triclinic CoFeF5 [P-1, triclinic]
functional: r2SCAN+U
shear elastic modulus: 35 GPa
Young's modulus (Y): 88 GPa

trigonal Nb4V3Mn11(11-20) surface [P-3m1, trigonal]
functional: r2SCAN meta-GGA
E_surf: 2.08 J m⁻²

Ti2(CN2)3 [R-3c]
functional: r2SCAN meta-GGA
V/N: 11.7 Å³ per atom

monoclinic ZnNi2GeO5 [C2/m, monoclinic]
functional: r2SCAN+U
density: 6.19 g/cm3
energy above the convex hull of competing phases: 35 meV atom⁻¹